Computed values

| Formula | Symmetry | Case | Theory | Remark | Result |
|---|---|---|---|---|---|
| bare β-Si3N4(0001) | - | band of the C-C stretch of CH3 bonded to C (mixed with the rock of CH3 bonded to C; the lower in wavenumber of 2 such; one mode per cell) at the reacting site after the step Hf(NEtMe)4 → Hf(NEtMe)3* + NEtMe*, 1.5 nm² cell | rev-vdW-DF2 | such values missed their lab check in r2SCAN+rVV10; the product may have lower forms | ν̃_harm 891 cm^-1 |
| the reaction Ir(CH2CHCH2)3(g) + 21/2 O2(g) → Ir(s) + 9 CO2(g) + 9/2 H2(g) + 3 H2O(g) | - | - | rev-vdW-DF2 | this method missed its lab check, putting depositions too far uphill | electronic contribution to the reaction energy -43.84 eV; ΔrG at 200 °C, pi = 1 bar for every gas -47.05 eV; ΔrG at 300 °C, pi = 1 bar for every gas -47.62 eV; ΔrG at 400 °C, pi = 1 bar for every gas -48.20 eV |
| Si | #227 | relaxed [100] tensile loading at a fixed hydrostatic pressure of 4 GPa, with the pressurized crystal as the stress and strain reference | DFT-r2SCAN | - | enthalpy per atom at 1% tensile strain relative to zero strain 0.9 meV per atom; enthalpy per atom at 2.5% tensile strain relative to zero strain 5.3 meV per atom; enthalpy per atom at 5% tensile strain relative to zero strain 21.6 meV per atom; enthalpy per atom at 7.5% tensile strain relative to zero strain 48.9 meV per atom; enthalpy per atom at 10% tensile strain relative to zero strain 87.3 meV per atom; enthalpy per atom at 12.5% tensile strain relative to zero strain 136.5 meV per atom |
| amorphous HfO2 with 6.7 OH/nm² | - | reaction Hf(NMe2)4 → HfC8H24N4(H)* (in which the surface's O-H bond parts, with what it took from the surface in brackets; Hf(NMe2)4 = tetrakis(dimethylamido)hafnium) at a full inhibitor layer of (diethylamino)trimethylsilane (bound by SiMe3(NEt2) + H* → SiC3H9* + C4H11N; 2.5 per nm²), lateral cell area: 1.19 nm² | ωB97M-V//r2SCAN+rVV10 | not checked against measurements; one patch of a glass that a learned potential made | transition-state level, with the zero of energy at the separated reactants -0.58 eV; activation energy from the adsorbed state 0.44 eV; change in transition-state energy on inhibition, inhibited minus uninhibited, most favourable site on each surface 2.07 eV |
| pristine RuAl(110) | - | S atom (bonded to H and C, and to 2 Ru of the surface) of intact adsorbed MeSH, 1.00 nm⁻² coverage | RPBE ΔSCF on r2SCAN+rVV10 geometries | its lab check passed, but had no case like this; at best metastable, as a reacted form is lower | S 2p3/2 BE (vs. EF, one-point calibration to experiment) 164.19 eV |
| [HfF(OH)(H2O)5]²⁺(aq) ⇌ [HfF(OH)2(H2O)4]⁺(aq) + H⁺(aq) | - | - | r2SCAN-D4/SMD//B3LYP-D4 with no outer waters and a literature proton hydration energy | the same calculation in ωB97M-V/SMD missed its lab check; the method's mean absolute error on like measurements is 4.0 log units | pKa (25 °C) -0.2 |
| amorphous In2O3 | - | In atom (bonded to 6 O; 3.76 Å from the defect) at an O vacancy holding one H (charge +1; as H on metal; the missing O was bonded to 4 In; nearest metals In at 1.9 Å, In at 2.2 Å, In at 2.3 Å, In at 2.5 Å and In at 3.7 Å) | DFT-r2SCAN | such values missed their lab check, which had only other elements; a learned potential made the glass | C_Q (e²qQ/h) of ¹¹⁵In 151 MHz; ηQ 0.20 |
| oxygen vacancy in amorphous In–Ga–Zn–O (In:Ga:Zn = 2:1:2) | - | EF = E_CBM, μ = ½E(O2) | DFT-HSE06 | a learned potential made the glass; not checked against measurements | σ(E_f,min + Em,LR) over samples, q = +2 0.14 eV |